Simulation summary

We ran DFT-PBEsol on LuSi2TaO8 (space group #82) and found that its calculated direct gap Eg,dir is 3.579 eV.
When CuAu-ordered GaAlN2 (at 2.5 GPa) is calculated with PBE0, the calculated direct gap Eg,dir is 4.996 eV.
We ran B1WC on ScInSe2 (space group #194) (+2% biaxial strain in the (0001) plane) and found that its calculated direct gap Eg,dir is 1.497 eV, its energy difference ΔE with respect to the unstrained lattice is 4.916 meV per atom and its mean in-plane normal stress in the tension-positive convention is 1.739 GPa.
We ran HSE06+D3(BJ) on Y2OS2 (space group #36) and found that its calculated direct gap Eg,dir is 3.461 eV, its Voigt–Reuss–Hill shear modulus is 50.62 GPa, its isotropic Young's modulus in the Voigt–Reuss–Hill (VRH) scheme is 130.7 GPa, its VRH Poisson's ratio is 0.291, its speed of sound (longitudinal, polycrystalline) is 6.125 km/s and its transverse wave speed cT in a polycrystalline solid is 3.327 km/s.
When Li2Te (space group P4/nmm) is calculated with DFT-r2SCAN, the calculated direct gap Eg,dir is 2.967 eV.
When MgHgSn2As3P (space group P1) (+2.25% biaxial strain in the (001) plane, other dimensions held) is calculated with DFT-HSE06, the calculated direct gap Eg,dir is 0.406 eV, the energy difference ΔE with respect to the unstrained lattice is 10.32 meV per atom and the mean in-plane normal stress in the tension-positive convention is 2.600 GPa.
We ran GW (G₀W₀@HSE06) on GaAl3N2P2 (space group #6) and found that its calculated direct gap Eg,dir is 2.212 eV.
We ran HISS on RbMg4SbBi2 (space group #123) and found that its calculated direct gap Eg,dir is 1.518 eV.
When TlNbOBr4 (space group #5) (at 2 GPa) is calculated with r²SCAN+rVV10, the calculated direct gap Eg,dir is 1.421 eV.
When LuAgSSe (space group R-3m) is calculated with HISS, the calculated direct gap Eg,dir is 2.840 eV.
When Pb3Zn2S5 (space group C2/m) is calculated with DFT-HSE06, the calculated direct gap Eg,dir is 1.154 eV.
When Cs3Rb2AgSb2 (space group R-3m) is calculated with GW (G₀W₀@PBEsol), the calculated direct gap Eg,dir is 1.917 eV.
When NaHS (space group #11) is calculated with GW (G₀W₀@r²SCAN), the calculated direct gap Eg,dir is 5.743 eV.
When PbBrI (space group #166) (+2% biaxial strain in the (0001) plane, other dimensions held) is calculated with r²SCAN-L, the calculated direct gap Eg,dir is 2.548 eV.
We ran evGW@r²SCAN on Sr2SbSnP (space group #11) (on the lattice of Sr2SbSnAs) and found that its calculated direct gap Eg,dir is 1.496 eV.
We ran DFT-HSE06 on Cs2ZrBr5I (space group #107) (+1.6% biaxial strain in the (100) plane) and found that its calculated direct gap Eg,dir is 3.445 eV.